- AlAs (aluminium arsenide), -1.5% biaxial strain in the (001) plane: SG4 E_strain 3.542 meV/atom, mean in-plane stress σ_∥ (positive = tensile) -1.661 GPa